Simulation summary

We ran TASK on CsCrSb2S7 (space group C2) (uud state) and found that its maximum spin magnetic moment on a single atom is 2.949 Bohr magnetons.